MoC (P-6m2), dissolved Ta, rich limits set by the pure elements or spontaneous vacancies, ignoring other compounds
functional: RPBE on r2SCAN geometries
remark: not checked against measurements; this route is in doubt
Q_int (equilibrium, Mo-rich, from the most stable site): 12.27 eV
Q_int (equilibrium, C-rich, from the most stable site): 12.64 eV

rhodium silicide (RhSi) (Pnma, orthorhombic), Mo dissolved, chemical-potential range limited by precipitation of the pure elements or by vacancies forming spontaneously, without other compounds as competing phases
functional: RPBE on r2SCAN geometries
remark: not checked against measurements
Q_int (equilibrium, Rh-rich, from the most stable site): 2.99 eV
Q_int (equilibrium, Si-rich, from the most stable site): 4.50 eV

iridium dioxide (IrO₂) (P4₂/mnm, tetragonal), In dissolved, chemical-potential range limited by precipitation of the pure elements or by vacancies forming spontaneously, without other compounds as competing phases
functional: optB86b-vdW on r2SCAN geometries
remark: not checked against measurements; this route is in doubt
Q_int (equilibrium, Ir-rich, from the most stable site): 5.82 eV
Q_int (equilibrium, O-rich, from the most stable site): 8.66 eV

IrSi (Pnma), dissolved V, rich limits set by the pure elements or spontaneous vacancies, ignoring other compounds
functional: r2SCAN
remark: not checked against measurements
Q_int (equilibrium, Ir-rich, from the most stable site): 3.36 eV
Q_int (equilibrium, Si-rich, from the most stable site): 4.04 eV

tantalum mononitride (TaN) (P6̄2m, hexagonal), V dissolved, chemical-potential range limited by precipitation of the pure elements or by vacancies forming spontaneously, without other compounds as competing phases
functional: r2SCAN
remark: not checked against measurements; may not be converged with the cell's size; this route is in doubt
Q_int (equilibrium, Ta-rich, from the most stable site): 8.67 eV
Q_int (equilibrium, N-rich, from the most stable site): 11.37 eV

dititanium nitride (Ti₂N) (P4₂/mnm, tetragonal), Cr dissolved, chemical-potential range limited by precipitation of the pure elements or by vacancies forming spontaneously, without other compounds as competing phases
functional: PBEsol on r2SCAN geometries
remark: not checked against measurements; this route is in doubt
Q_int (equilibrium, Ti-rich, from the most stable site): 3.14 eV
Q_int (equilibrium, N-rich, from the most stable site): 5.35 eV

trimolybdenum silicide (Mo₃Si) (Pm3̄n, cubic), Au dissolved, chemical-potential range limited by precipitation of the pure elements or by vacancies forming spontaneously, without other compounds as competing phases
functional: optB86b-vdW on r2SCAN geometries
remark: not checked against measurements
Q_int (equilibrium, Mo-rich, from the most stable site): 7.85 eV
Q_int (equilibrium, Si-rich, from the most stable site): 6.63 eV

molybdenum phosphide (MoP) (P6̄m2, hexagonal), W dissolved, chemical-potential range limited by precipitation of the pure elements or by vacancies forming spontaneously, without other compounds as competing phases
functional: r2SCAN
remark: not checked against measurements; this route is in doubt
Q_int (equilibrium, Mo-rich, from the most stable site): 8.16 eV
Q_int (equilibrium, P-rich, from the most stable site): 9.57 eV